| Crystal | Space group | Case | Method | Result |
|---|---|---|---|---|
| Ti2AlN | P63/mmc | Fe migration by the vacancy mechanism, on Al's site, paired with a vacancy of Al | DFT-r2SCAN | Fe magnetic moment at the saddle point 2.83 μB; relaxation volume at the saddle point 0.5 Å³; minimum Fe-Ti distance at the transition state 2.78 Å; minimum Fe-Al distance at the transition state 2.88 Å |
| Mo2C | Pbcn | Fe migration by the interstitial mechanism, axes a < c < b | RPBE on r2SCAN geometries | magnetic moment of the iron atom in the minimum-energy configuration 1.06 μB |
| Pt | Fm-3m | solute Fe on the (111) surface, unreconstructed, with the B step (close-packed, with a triangular microfacet), on the vicinal (332) surface with terraces 12.8 Å wide, one Fe per 8.3 Å of step, with Fe in place of a step-edge Pt atom | DFT-PBEsol | magnetic moment on the Fe atom 3.3 μB |